Computed values

We ran optB88-vdW//rev-vdW-DF2 on the reaction Ru(C6H6)(chd)* → Ru(cyclo[CCHCHCHCHCH])(chd)* + H* on Ru(10-15) precovered with 5.9 O per nm² (1.69 nm² cell, chd: 1,3-cyclohexadiene) (remark: the same calculation in rev-vdW-DF2 missed its lab check on clean surfaces' barriers; the layer rearranges into a higher form than its reference, and a lower one may exist; the search may have missed a lower arrangement of the layer) and found that its energy of the transition state relative to the gas-phase reactant is -2.62 eV and its energy of the transition state less that on the clean surface, both relative to the gas is 0.89 eV.